First-principles data

The O–O complex (O<sub>i</sub>–O<sub>i</sub>) in 4H-carborundum (4H polytype, charge 0, Cs symmetry, local vibrational mode: the highest of 4) was studied in DFT-r2SCAN, where its ν<sub>harm</sub> equals 1166 cm^-1, its vibrational frequency in the harmonic approximation with both oxygen atoms of the defect as oxygen-18 rather than oxygen-16 equals 1138 cm^-1 and its ω<sub>harm</sub> (one ¹²C → ¹³C, 1.39 Å from defect O) equals 1142 cm^-1.

Within rev-vdW-DF2, the band of the scissor of AsH2 bonded to Ge (one mode per cell) at the reacting site after the step AsH3(g) → AsH2* + H* (at the two atoms of one dimer (bare Ge and bare Ge)) on otherwise H-covered Si(001)-2×1 (2.4 nm² cell) (remark: the product may have lower forms) is found to have a ν̃_harm of 944 cm^-1.

Within r2SCAN+rVV10, the band of the rock of CH3 bonded to N (mixed with the antisymmetric N-C stretch of CH3 bonded to N; the 2nd highest in wavenumber of 4 such; 3 modes per cell) at the reacting site after the step N-H* + HfCp(NMe2)3 → N-Hf(C5H5)(NMe2)2* + HNMe2 on β-Si<sub>3</sub>N<sub>4</sub>(0001) with 6.0 NH<sub>2</sub>/nm² and 6.0 NH/nm² (1.5 nm² surface cell) (remark: such values missed their lab check in r2SCAN+rVV10; the product may have lower forms) is found to have a harmonic freq. (intensity-weighted avg.) of 1151 cm^-1 and an ω<sub>harm</sub> (D in place of H) of 985 cm^-1.

The band of the scissor of CH2 bonded to C and N (mixed with the antisymmetric deformation of CH3 bonded to N; antisymmetric deformation of CH3 bonded to C; the lower in wavenumber of 2 such; one mode per cell) at the reacting site after the step O-H* + Hf(NEtMe)4 → O-Hf(NEtMe)3* + HNEtMe on amorphous SiO<sub>2</sub> with a surface OH density of 4.1 nm⁻² (1.5 nm² surface cell) was studied in rev-vdW-DF2 (remark: such values missed their lab check in r2SCAN+rVV10; one small patch, and a learned potential made the glass; the product may have lower forms), where its ν̃_harm equals 1420 cm^-1.

Within ωB97X-D3(BJ), gaseous GeF2Cl (name: chlorodifluorogermyl radical) is found to have a harm. freq. (mode 1/6, ascending) of 162 cm^-1, a harm. freq. (mode 2/6, ascending) of 203 cm^-1, a harm. freq. (mode 3/6, ascending) of 244 cm^-1, a harm. freq. (mode 4/6, ascending) of 435 cm^-1, a harm. freq. (mode 5/6, ascending) of 709 cm^-1 and a harm. freq. (mode 6/6, ascending) of 720 cm^-1.

The vacancy–O complex (V<sub>Ga</sub>–O<sub>N</sub>) in hexagonal gallium mononitride (charge -2, Cs symmetry, local vibrational mode: the only one, in a phonon gap) was studied in HSE06 at r2SCAN's lattice (remark: its lab check passed, but had no case like this), where its ν<sub>harm</sub> equals 358 cm^-1.

The N–Ge complex (N<sub>O</sub>–Ge<sub>Y</sub>) in C-type yttrium sesquioxide (charge +4, C1 symmetry, local vibrational mode: the 2nd highest of 4 found about its light atoms, an asymmetric O-N-O stretch) was studied in RPBE at r2SCAN's lattice (remark: its lab check passed, but had no case like this), where its ν<sub>harm</sub> equals 667 cm^-1.

The H–Sn complex (H<sub>i</sub>–Sn<sub>Zn</sub>) in wurtzite zinc monoxide (P6<sub>3</sub>mc) (charge +1, Cs symmetry, local vibrational mode: the 2nd highest of 4, a bend or wag of H across its bond to O) was studied in PBEsol at r2SCAN's lattice, where its ν<sub>harm</sub> equals 874 cm^-1.

Within RPBE at r2SCAN's lattice, C in an interstitial position (C<sub>i</sub>) in zincblende SiGe (F-43m) (an ordered alloy, charge +1, C2v symmetry, local vibrational mode: the 3rd highest of 4, mostly of atoms other than the defect's C) is found to have a harmonic mode frequency ω (64-site supercell, Brillouin zone sampled at one point) of 433 cm^-1.

Within rev-vdW-DF2, the band of the bend of OH bonded to two Hf (the 3rd highest in wavenumber of 5 such; one mode per cell) at the reacting site after the step O-H* + HfBr4 → O-HfBr3* + HBr on hydroxylated monoclinic HfO<sub>2</sub>(-111) with terminal and bridging OH densities of 2.3 and 2.3 nm⁻² respectively (1.3 nm² surface cell) (remark: such values missed their lab check in r2SCAN+rVV10; the product may have lower forms) is found to have a ν̃_harm of 771 cm^-1.

Within rev-vdW-DF2, the band of the Mo-O stretch of O bonded to Al and Mo (one mode per cell) at the reacting site before the step O-MoF5* + H2O → O-MoF4(OH)* + HF (earlier: MoF6 binds at O-H and loses F as HF) on hydroxylated alpha-Al<sub>2</sub>O<sub>3</sub> (0001) carrying 15.3 × 10¹⁴ bridging OH/cm² (1.4 nm² surface cell) (remark: such values missed their lab check in r2SCAN+rVV10) is found to have a ν̃_harm of 831 cm^-1.

The band of the umbrella of SiH3 bonded to Ge (one mode per cell) at the reacting site before the step SiH3* → SiH* + H2(g) (at two bonded surface atoms (Ge-SiH3 and Ge-H)) on otherwise H-covered Ge(110) (1.4 nm² cell) was studied in r2SCAN+rVV10, where its ν̃_harm equals 857 cm^-1 and its ω<sub>harm</sub> (D in place of H) equals 634 cm^-1.